DD-r²SCANH with spin-orbit coupling run on AuNaO2 [C2/m, #12] finished: offset of the lowest direct gap above the band gap computed with DD-r²SCANH = 0.41 eV